Computed values

Crystal; Space group; Case; Method; Remark; Result; experimental value
Na3TaS4; P-43m; neutral Ta vacancy, 32-atom cell; LDA; -; "net μ_spin per cell 5 μB; max. atomic spin moment ms 0.634 μB"; -
GaInNSb (11-20); R3m; 7.8 Å thick layer; LDA; -; γ_surf 0.43 J m⁻²; -
β-CdH2O2; -; substitutional Ag impurity at the Cd site, biaxially strained by +1% in the ordered crystal's own (0001) plane, 1 out of 6; PET-OMat-S (machine-learned potential); doubtful: it includes the strain energy of another functional's geometry; substitution energy E_sub 2.72 eV; -
rock-salt HfN; Fm-3m; O substituting for N, 1 in 16; r2SCAN+SOC; -; near-Fermi-level density of states (DOS, window half-width ≈ 0.4 eV) 0.291 states/eV per atom; -
Ge3S2Se2Sn; Pm; -; rVV10; -; "calculated largest spacing between adjacent energy levels near the Fermi level 1.008 eV; calculated HOMO-LUMO energy gap ΔEHL 1.008 eV"; -
Fe2CoRh; Fm-3m; -; PBEsol; -; magnetization M 2.13 Bohr magnetons per atom; -
rock-salt NaCl; Fm-3m; (110) surface, 10.0 Å film; r2SCAN; doubtful: it includes the strain energy of another functional's geometry; γ_surf 0.39 J m⁻²; NaCl (Fm-3m): surface energy 0.3 J/m² (single crystal)
MgO5Zn4 (100); C2/m; 8.7 Å thick layer; PBEsol; -; γ_surf 2.04 J m⁻²; -
orthorhombic InS; Pnnm; -; PBEsol; -; static k value 18.6; -
AlAuO7V2; C2; substitutional Mo impurity at the vanadium site, substitution level 1/6; PBEsol; -; "net μ_spin per cell 1 μB; max. atomic spin moment ms 0.153 μB"; -
NiPtSi2 (110); P4mm; 4.6 Å thick layer; LDA; -; near-Fermi-level density of states (DOS, window half-width ≈ 0.2 eV) 0.245 states/eV per atom; -
magnesium oxide (110); -; 13.4 Å thick layer; PBE0@PBE; -; calculated VBM–CBM gap 4.45 eV; bulk MgO (Fm-3m): band gap 7.8 eV (direct)
N2TiZr (11-20); R-3m; 9.3 Å thick layer; vdW-DF-cx; doubtful: it includes the strain energy of another functional's geometry; γ_surf 2.97 J m⁻²; -
As6Ga5In (010); Cm; 6.1 Å thick layer; PBE0@PBE; -; calculated VBM–CBM gap 1.42 eV; -
germanium carbide; -; neutral missing Ge atom in a sheet, 32-atom simulation cell; PBEsol; -; E_vac − EF 4.85 eV; -
Nb3O2S2; Pm; -; PBE; -; calculated VBM–CBM gap 0.00 eV; -